HISS predicts that Y2SeS [R3m] has an atomic volume of 22 Å^3/atom.